Calculations on amorphous LaAlO₃ with one added Ti atom (net charge +3, mean of per-cell minimum-energy sites) with r²SCAN (remark: this method missed its lab check; a learned potential made the glass) yield a nearest-neighbor distance of Ti of 1.89 Å.
Calculations on Ti_Si at a 60-degree perfect dislocation in Si (#227) (Burgers vector 1/2⟨110⟩, line along ⟨110⟩, glide plane (111), core structure: glide set, with a 5/7 ring and its core atoms paired along the line, one defect per 15.4 Å of line) with r²SCAN yield a nearest-neighbor distance of Ti in bulk, q = 0 of 2.50 Å, a Löwdin atomic charge on Ti in the bulk (q = 0) of 0.92 e and a relaxation volume in the bulk, charge state 0 of 9.2 Å3.
With r²SCAN, we obtain for Ti on B's site at the perfect screw dislocation in BN (F-43m) (Burgers vector 1/2⟨110⟩, line along ⟨110⟩, lowest core structure found, one defect per 10.2 Å of line) a nearest-neighbor distance of Ti in bulk, q = +1 of 1.81 Å and a Löwdin atomic charge on Ti in the bulk (q = +1) of 1.31 e.